Calculated properties

tetragonal Bi$_{2}$Zn (I4/mmm); DFT-LDA (remark: doubtful: it includes the strain energy of another functional's geometry); formation energy 0.20 eV per atom
WSeTe, freestanding sheet, parallel-stacked bilayer, Se on top of W; DFT-LDA; binding energy per unit area between the two layers 0.220 J/m^2
monoclinic PtRuNi$_{2}$Ge$_{4}$ (Pm); DFT (PBE); average volume per atom 15.0 Å³/atom
trigonal InBN$_{2}$ (P3m1); MACE-MPA-0 (machine-learned potential); elastic tensor component C$_{11}$ 74.46 GPa; elastic tensor component C$_{12}$ 313.8 GPa; elastic tensor component C$_{13}$ 94.02 GPa; elastic tensor component C$_{33}$ 472.7 GPa; elastic tensor component C$_{44}$ 71.82 GPa; highest Γ-point phonon frequency of the simulation cell 1050 cm^-1
ordered In$_{0.5}$Ga$_{0.5}$Te, freestanding sheet, double layer, interlayer rotation 180°, Te–Te eclipsed across the interface; PBE+D3(BJ); binding energy per unit area between the two layers 0.183 J/m^2
hexagonal TaMoS$_{4}$ (P$\bar{6}$m2); DFT-LDA; calculated electronic band gap 0.00 eV
monoclinic SnGe$_{3}$TeSe$_{2}$S (Pm), 2:2 superlattice; rev-vdW-DF2; average volume per atom 25.2 Å³/atom
hexagonal HfMoN$_{2}$ (P$\bar{6}$m2); PET-MAD-S 1.6 (machine-learned potential); average volume per atom 10.6 Å³/atom
ZrSSe, freestanding sheet, parallel-stacked bilayer, Se on top of Zr; PBE+D3(BJ) (remark: doubtful); CBM depth below vacuum 5.26 eV
Mg3In3SiGe (P1), 2 + 2 superlattice; RPBE; DOS near E$_{F}$ (about ±0.4 eV) 0.376 states/eV per atom
Sb$_{2}$SeTe$_{2}$, freestanding sheet, 2L, θ = 180°, Te atop Se; HSE06@PBE (remark: doubtful); CBM depth below vacuum 4.74 eV
rhombohedral KNaLi$_{2}$Cl$_{2}$I$_{2}$ (R3m), 2:2 superlattice; DFT (PBE); average volume per atom 27.7 Å³/atom